Calculated properties

Within HSE06 hybrid DFT, a neutral N interstitial in Rh2CuGe in Fm-3m (32-atom cell) is found to have a D(E) averaged from about 0.4 eV below to about 0.4 eV above E_F of 0.239 states/eV per atom. A neutral Au-on-Ag antisite defect in monoclinic intermetallic AuAgCuIn3 in C2/m, #12 (36-atom cell) was studied in r2SCAN meta-GGA, where its average outward relaxation of the first-neighbor shell around the defect equals -0.002 angstrom and its largest host-atom relaxation distance equals 0.043 angstrom. The (1 0 1) facet of tetragonal intermetallic Nb5WMo4 in P4/mmm, #123 (9.4 Å film) was studied in PET-OMAD-S (machine-learned potential), where its specific surface energy equals 3.16 J/m2. Te on the Fe site in rhombohedral bismuth iron oxide (1 in 8) was studied in MS-PBEl (remark: doubtful: it includes the strain energy of another functional's geometry), where its substitution energy equals 2.92 eV. Within HSE03, the (0 1 0) facet of orthorhombic La1 Pd2 Rh1 Sn3 Y2 in Amm2, #38 (12.9 Å film) (remark: doubtful: it includes the strain energy of another functional's geometry) is found to have a specific surface energy of 1.24 J/m2. tetragonal strontium lanthanum silicide SrLaSi4 in I-4m2, #119 was studied in r2SCAN meta-GGA, where its formation energy per atom equals -0.58 eV atom⁻¹. tetragonal Li1 Na1 O4 Se1 in I-4, #82 was studied in SevenNet-0 (machine-learned potential), where its formation energy per atom equals -1.42 eV atom⁻¹. The (1 0 0) facet of tetragonal potassium lithium fluoride KLi2F3 in I4/mmm, #139 (9.4 Å film) was studied in DFT-LDA (remark: doubtful: it includes the strain energy of another functional's geometry), where its specific surface energy equals 0.57 J/m2. Within HSE06 hybrid DFT, monoclinic N1 O3 Sc3 in P2_1/m, #11 is found to have a calculated minimum direct band gap of 2.479 eV. Within GGA-PBEsol, the (11-20) surface of BaThSb2 in R-3m (9.2 Å film) is found to have an ionization energy of 3.65 eV. Within GGA-PBEsol, Zr4TiZn in P4/mmm is found to have a lowest Γ-point phonon frequency excluding acoustic modes (imaginary reported as negative) of 58.86 1/cm. The (1 0 1) facet of tetragonal tantalum germanide Ta2Ge in I4/mcm, #140 (8.0 Å film) was studied in r2SCAN meta-GGA, where its workfunction equals 4.03 eV. triclinic Al3 Ga3 N5 P1 in P1, #1 was studied in PET-OMat-S+D3(BJ) (machine-learned potential), where its VRH shear modulus G equals 91.99 GPa, its VRH-averaged elastic modulus E equals 230.7 GPa, its ω_max(Γ) of the simulation cell equals 706.3 1/cm, its ΔH_mix relative to Al6N5P (R3) and Ga6N5P (R3) equals -5.818 meV/atom, its ν (Hill average) equals 0.254 and its Vickers hardness (empirical model) equals 13.89 GPa. Within GGA-PBEsol, Pb on the Al site in tetragonal manganese aluminum (MnAl) in P4/mmm, #123 (1 in 16) is found to have a substitution energy of 2.47 eV. Within sX-LDA, tetragonal I4 K2 Te1 in I4/mmm, #139 is found to have a calculated maximum gap around the Fermi energy of 1.837 eV and a calculated occupied-unoccupied gap of 1.837 eV. Within r²SCAN+D3(BJ), the neutral Ca vacancy (4-fold site) in orthorhombic calcium niobium nitride Ca3NbN3 in Cmcm, #63 (28-atom cell, from the pure elements) is found to have an E_form of 4.59 eV. Within GGA-PBEsol, the neutral Al vacancy in tetragonal intermetallic Ag6InAl in P4/mmm, #123 (32-atom cell) is found to have a D(E) averaged from about 0.4 eV below to about 0.4 eV above E_F of 0.309 states/eV per atom. A neutral Mo-on-Ta antisite (next to 5 Mo and 9 Ta) in TaMo in P4/nmm (32-atom cell) was studied in r2SCAN meta-GGA, where its D(E) averaged from about 0.4 eV below to about 0.4 eV above E_F equals 0.640 states/eV per atom. Within DFT-LDA, the (11-20) facet of rhombohedral intermetallic NiAgCu2 in R-3m, #166 (7.9 Å film) is found to have a magnetic moment per atom of 0.07 μB per atom. Within WC, Na substituting for Nb in cubic perovskite BaNbO3 in Pm-3m (1 in 8) (remark: doubtful: it includes the strain energy of another functional's geometry) is found to have a substitution energy of 1.15 eV. Within r2SCAN meta-GGA, Cl on the O site (site 3 of 4) in orthorhombic magnesium zinc oxide Mg5ZnO6 in Pmmm, #47 (1 in 24) is found to have a lattice parameter along the a axis of 3.024 angstrom, a cell length b of 4.253 angstrom, a lattice parameter c of 9.104 angstrom, a ⟨d⟩ from the doped site to its 6 NNs of 2.350 angstrom and a ΔV/V (per-atom volumes) of 4.654 %. A neutral vanadium-on-Ta antisite defect in rhombohedral vanadium niobium tantalum carbide V2NbTa2C5 in R-3m, #166 (40-atom cell, from the pure elements) was studied in r2SCAN meta-GGA, where its E_form equals 0.27 eV. Within GGA-PBEsol, monoclinic intermetallic NbSnPb in Cc, #9 is found to have a cell volume per atom of 22.8 Å³/atom. Within HSE06 hybrid DFT, the (110) surface of MgAuIn in F-43m (4.5 Å film) is found to have a calculated bandgap of 0.00 eV.